Task: estimate the LAK result for Cs2CrClBr5 (I4mm).
Answer: total magnetic moment per atom 0.22 μB/atom